the gas-phase formation of Nb(CH₃O)Cl₄ and HCl from NbCl₅ and CH₃OH by protonolysis was studied in PW6B95-D3(BJ)//ωB97X-D3(BJ) (remark: the same calculation in ωB97M-V missed its lab check on transition metals' reaction enthalpies), where its reaction enthalpy ΔHr (298 K) equals -35.9 kJ/mol. Within PBE0-D3(BJ), the gas-phase reaction Si(NMe2)4 + NH3 → Si(NH2)(NMe2)3 + HNMe2 (remark: not checked against measurements) is found to have a ΔrH(298 K) of 7.1 kJ/mol and a reaction entropy at a temperature of 298 K and a pressure of 1 bar of 45 J/(mol K). the gas-phase reaction YBr3 + H2O → YBr2(OH) + HBr was studied in ωB97M(2)//PBE0-D3(BJ) (remark: not checked against measurements), where its ΔrH(298 K) equals 38.1 kJ/mol. Within ωB97M-V//PBE0-D3(BJ), the gas-phase reaction Ti(OEt)4 + HF → TiF(OEt)3 + EtOH (remark: not checked against measurements) is found to have a ΔrH(298 K) of -48.5 kJ/mol, a reaction Gibbs free energy at 298 K and 1 bar of -53 kJ/mol, a reaction Gibbs free energy at 500 K and 1 bar of -59 kJ/mol and a reaction Gibbs free energy at 700 K and 1 bar of -65 kJ/mol. Within ωB97M-V//PBE0-D3(BJ) in PySCF, the gas-phase reaction HiPr-amd → CH3CH(CH3)NHC(CH3)NH + CH3CHCH2 (HiPr-amd: N,N'-diisopropylacetamidine) (remark: not checked against measurements) is found to have a heat of reaction, ΔH, at 298 K of 73.6 kJ/mol. Within r2SCAN-D4//ωB97X-D3(BJ), the formation of Zr(SiCl₃)Cl₃ from ZrCl₄ and SiCl₂ via gas-phase insertion (remark: the same calculation in ωB97M-V missed its lab check on transition metals' reaction enthalpies; the bond is only partly broken in the product) is found to have a reaction enthalpy ΔHr (298 K) of -53.9 kJ/mol. the gas-phase reaction cyclo[C(C(CH3)2)CHCHC(CH2)CHCH] → cyclo[C(C(CH2)(CH3))CHCHC(CH2)CHCH] + H was studied in r2SCAN-D4//PBE0-D3(BJ), where its heat of reaction, ΔH, at 298 K equals 265.6 kJ/mol. the gas-phase reaction MoI4 + NH3 → MoI3(NH2) + HI was studied in PBE0-D3(BJ) (remark: not checked against measurements), where its ΔrH(298 K) equals 63.9 kJ/mol and its reaction entropy at a temperature of 298 K and a pressure of 1 bar equals 27 J/(mol K). the gas-phase reaction PH2Ph → PH + C6H6 was studied in ωB97M(2)//PBE0-D3(BJ) (remark: not checked against measurements; a structure keeps a stray imaginary mode), where its ΔrH(298 K) equals 198.3 kJ/mol. the gas-phase reaction WO2F2 + SiH4 → WO2HF + SiH3F was studied in PBE0-D3(BJ) (remark: not checked against measurements), where its ΔrH(298 K) equals 10.3 kJ/mol and its reaction entropy at a temperature of 298 K and a pressure of 1 bar equals 21 J/(mol K). the gas-phase reaction W(OiPr)6 + H2O → W(OH)(OiPr)5 + iPrOH was studied in r2SCAN-D4//PBE0-D3(BJ) (remark: not checked against measurements), where its ΔrH(298 K) equals 20.5 kJ/mol. the gas-phase reaction Ru(CH2CHCHCH2)(PhEt) → Ru(PhEt) + CH2CHCHCH2 (PhEt: ethylbenzene) was studied in rev-vdW-DF2//PBE0-D3(BJ) (remark: not checked against measurements), where its heat of reaction, ΔH, at 298 K equals 372.2 kJ/mol. Within ωB97M(2)//PBE0-D3(BJ), the gas-phase reaction BH2F → BF + H2 (remark: not checked against measurements) is found to have a heat of reaction, ΔH, at 298 K of 208.1 kJ/mol. Within r2SCAN-D4//PBE0-D3(BJ), the gas-phase reaction C6H6 → cyclo[CCHCHCHCHCH] + H is found to have a heat of reaction, ΔH, at 298 K of 448.1 kJ/mol. Within CCSD(T)//ωB97X-D3(BJ), MoO₂Br₂ + NH₃ → Mo(NH₂O)(OH)Br₂ (addition, gas phase) (remark: not checked against measurements) is found to have a reaction enthalpy ΔHr (298 K) of 220.7 kJ/mol. the gas-phase reaction Sr(NEtMe)2 → SrH(NEtMe) + MeN=CHMe was studied in CCSD(T)//PBE0-D3(BJ) (remark: not checked against measurements), where its ΔrH(298 K) equals 156.3 kJ/mol. the gas-phase reaction Zr(NMe2)4 + H2S → Zr(NMe2)3(SH) + HNMe2 was studied in r2SCAN-D4//PBE0-D3(BJ) (remark: not checked against measurements), where its ΔrH(298 K) equals -48.8 kJ/mol. the gas-phase reaction CdMe2 + HF → CdMeF + CH4 was studied in r2SCAN-D4//PBE0-D3(BJ) (remark: not checked against measurements), where its ΔrH(298 K) equals -95.1 kJ/mol. the gas-phase reaction Co(CO)4 → Co(CO)3 + CO was studied in ωB97M-V//PBE0-D3(BJ) (remark: this method missed its lab check; unsure, as CCSD(T) disagrees), where its heat of reaction, ΔH, at 298 K equals 104.3 kJ/mol. Within CCSD(T)//PBE0-D3(BJ), the gas-phase reaction InCl2(NHEt) → InHCl2 + HN=CHMe (remark: not checked against measurements) is found to have a ΔrH(298 K) of 92.2 kJ/mol. the gas-phase reaction HfCp2Me2 + H2O → HfCp2Me(OH) + CH4 was studied in PBE0-D3(BJ) (remark: not checked against measurements), where its ΔrH(298 K) equals -149.5 kJ/mol and its reaction entropy at a temperature of 298 K and a pressure of 1 bar equals -8 J/(mol K). the gas-phase reaction SiCl3OCH(CH2N(CH3)2)(CH3) → CH3CHCHN(CH3)CH3 + SiCl3OH was studied in r2SCAN+rVV10//PBE0-D3(BJ) (remark: not checked against measurements), where its heat of reaction, ΔH, at 298 K equals 48.1 kJ/mol. Within PW6B95-D3(BJ)//ωB97X-D3(BJ), the gas-phase ligand-exchange reaction NbBr₅ + AlH₃ → NbHBr₄ + AlH₂Br (remark: not checked against measurements) is found to have a reaction enthalpy ΔHr (298 K) of -59.5 kJ/mol. Within ωB97M(2)//PBE0-D3(BJ), the gas-phase reaction Al(dmap)Cl2 → Al(CH3)Cl2 + CH3N(CH3)CH2CHO (dmap: 1-dimethylamino-2-propoxide) (remark: not checked against measurements) is found to have a heat of reaction, ΔH, at 298 K of 301.8 kJ/mol. Within PW6B95-D3(BJ)//ωB97X-D3(BJ), the gas-phase protolysis PtCl2(CO)2 + (CH3)3CNH2 → Pt((CH3)3CNH)Cl(CO)2 + HCl (remark: the same calculation in ωB97M-V missed its lab check on transition metals' reaction enthalpies) is found to have a reaction enthalpy ΔHr (298 K) of 75.8 kJ/mol. the gas-phase reaction Ir(C2H4)2Cp → Ir(C2H4)2 + Cp was studied in CCSD(T)//PBE0-D3(BJ) (remark: not checked against measurements), where its heat of reaction, ΔH, at 298 K equals 371.3 kJ/mol. the gas-phase reaction Nb(CH3)3Cl2 → Nb(CH3)Cl2 + C2H6 was studied in optB88-vdW//PBE0-D3(BJ) (remark: not checked against measurements), where its heat of reaction, ΔH, at 298 K equals 112.8 kJ/mol. Within rev-vdW-DF2//PBE0-D3(BJ), the gas-phase reaction CH3CHNC(CH3)NC(CH2)CH3 → CH3CHNC(CH3)NH + CH2CCH2 (remark: not checked against measurements) is found to have a heat of reaction, ΔH, at 298 K of 135.2 kJ/mol. the gas-phase reaction Zr(CH3O)(MeCp)2(CH3) → Zr(CH3O)(MeCp)2 + CH3 was studied in RPBE//PBE0-D3(BJ) (remark: not checked against measurements), where its heat of reaction, ΔH, at 298 K equals 200.8 kJ/mol. the formation of Rh(SiH₂Cl)(CO)₂ from RhCl(CO)₂ and SiH₂ via gas-phase insertion was studied in PBE0-D3(BJ)//ωB97X-D3(BJ) (remark: the same calculation in ωB97M-V missed its lab check on transition metals' reaction enthalpies; the bond is only partly broken in the product), where its reaction enthalpy ΔHr (298 K) equals -315.3 kJ/mol. Within r2SCAN-D4//ωB97X-D3(BJ), the gas-phase abstraction WO2Cl2 + H → WO2Cl + HCl (remark: the same calculation in ωB97M-V missed its lab check on transition metals' reaction enthalpies; strong spin-orbit coupling is left out) is found to have a reaction enthalpy ΔHr (298 K) of 27.6 kJ/mol. the gas-phase reaction HfCpCl3 + Si(OH)(OSiH3)3 → Hf(OSi(OSiH3)3)CpCl2 + HCl (second reactant: a molecular model of a lone silanol; surface modeled: silica) was studied in r2SCAN-D4//ωB97X-D3(BJ) (remark: not checked against measurements), where its reaction enthalpy ΔHr (298 K) equals -6.0 kJ/mol.